## CSc₄Sn₂ [I4/mmm]
PET-MAD-S 1.6 (machine-learned potential) results
shear modulus (Hill average): 36.76 GPa
Young's modulus (Hill average): 95.26 GPa
elastic constant C11: 166.1 GPa
elastic constant C12: 30.65 GPa
elastic constant C13: 34.59 GPa
elastic constant C33: 167.3 GPa

## Ac₂AsLi₆P₃ [Cm]
PET-OMat-S (machine-learned potential) results
shear modulus (Hill average): 37.68 GPa
Young's modulus (Hill average): 91.15 GPa
highest zone-centre vibration of the computed cell: 411.8 cm⁻¹
energy of mixing from Li3AcP2 and Li3AcAs2 in the P-3m1 structure: 2.453 meV/atom
Poisson's ratio (Hill average): 0.210
longitudinal speed of sound in a polycrystal: 4.656 km/s

## Ag₂PdY₃ [P3̄m1]
MACE-MPA-0 (machine-learned potential) results
shear modulus (Hill average): 30.13 GPa
Young's modulus (Hill average): 78.85 GPa
elastic constant C11: 109.5 GPa
elastic constant C12: 50.92 GPa
elastic constant C13: 46.54 GPa
elastic constant C33: 110.1 GPa

## CaMg2CdSe4 [I4/mmm]
LDA results
shear modulus (Hill average): 37.48 GPa
Young's modulus (Hill average): 94.75 GPa
elastic constant C11: 135.9 GPa
elastic constant C12: 29.27 GPa
elastic constant C13: 33.63 GPa
elastic constant C33: 137.3 GPa

## Ba₃Ga₂Ge₂ [Immm]
PET-OMat-S (machine-learned potential) results
shear modulus (Hill average): 18.83 GPa
Young's modulus (Hill average): 46.91 GPa
Poisson's ratio (Hill average): 0.246
longitudinal speed of sound in a polycrystal: 3.289 km/s
transverse speed of sound in a polycrystal: 1.909 km/s
elastic Debye temperature: 198.7 K

## Zr2Mo3Ir [P63/mmc]
PET-OMAD-S (machine-learned potential) results
shear modulus (Hill average): 61.95 GPa
Young's modulus (Hill average): 168.0 GPa
elastic constant C11: 282.0 GPa
elastic constant C12: 155.7 GPa
elastic constant C13: 140.9 GPa
elastic constant C33: 314.5 GPa

## AuHf₂Pt₃Zr₂ [I4mm]
PET-OMat-S (machine-learned potential) results
shear modulus (Hill average): 48.79 GPa
Young's modulus (Hill average): 129.0 GPa
highest zone-centre vibration of the computed cell: 180.5 cm⁻¹
energy of mixing from HfZrAu2 and HfZrPt2 in the P4mm structure: 23.66 meV/atom
Poisson's ratio (Hill average): 0.322
longitudinal speed of sound in a polycrystal: 3.614 km/s

## AlAu₂Cu₂Ga₃Zr₄ [Cmm2]
PBEsol results
shear modulus (Hill average): 56.76 GPa
Young's modulus (Hill average): 147.9 GPa
highest zone-centre vibration of the computed cell: 312.0 cm⁻¹
energy of mixing from Zr4Au4AlGa3 and Zr4Cu4AlGa3 in the P-43m structure: 13.32 meV/atom
Poisson's ratio (Hill average): 0.303
longitudinal speed of sound in a polycrystal: 4.933 km/s

## CdKRbSn [Amm2]
PET-OMat-S (machine-learned potential) results
shear modulus (Hill average): 5.69 GPa
Young's modulus (Hill average): 14.69 GPa
Poisson's ratio (Hill average): 0.291
longitudinal speed of sound in a polycrystal: 2.324 km/s
transverse speed of sound in a polycrystal: 1.261 km/s
elastic Debye temperature: 121.2 K

## S₄Se₃Zn₇ [R3m]
PBEsol results
shear modulus (Hill average): 31.54 GPa
Young's modulus (Hill average): 82.57 GPa
elastic constant C11: 116.9 GPa
elastic constant C12: 54.54 GPa

## Pt4Ni3Pd3Cu2 [I4/mmm]
MACE-MPA-0 (machine-learned potential) results
shear modulus (Hill average): 65.26 GPa
Young's modulus (Hill average): 175.6 GPa
highest zone-centre vibration of the computed cell: 223.4 cm⁻¹
energy of mixing from Pt2Pd3Cu and Pt2Ni3Cu in the P4/mmm structure: 13.82 meV/atom
Poisson's ratio (Hill average): 0.345
longitudinal speed of sound in a polycrystal: 4.448 km/s

## F₆NiRh [P312]
MACE-MPA-0 (machine-learned potential) results
shear modulus (Hill average): 37.73 GPa
Young's modulus (Hill average): 91.14 GPa
elastic constant C11: 96.30 GPa
elastic constant C12: 29.28 GPa
elastic constant C13: 30.33 GPa
elastic constant C33: 95.25 GPa